LiPt6Pd [#123], uniaxial strain ∥ [001]: -1%; GGA-PBE; density of states within about 0.2 eV of the Fermi energy: 1.071 states/eV per atom; strain energy: 0.703 meV atom⁻¹; uniaxial stress σ (positive in tension): -1.476 GPa
TiMoGe2 [#187], (0001)-plane biaxial strain: +1.6%; LDA; density of states within about 0.2 eV of the Fermi energy: 0.637 states/eV per atom; avg. Fermi velocity vF: 3.519 10⁵ m/s; strain energy: 4.045 meV atom⁻¹; average in-plane stress (tensile positive): 2.322 GPa
La2AlGaSe6 [P4/mmm]; GGA-PBEsol; density of states within about 0.2 eV of the Fermi energy: 0.259 states/eV per atom
NiAl2 [#164]; GGA-PBE; density of states within about 0.2 eV of the Fermi energy: 0.383 states/eV per atom; avg. Fermi velocity vF: 6.340 10⁵ m/s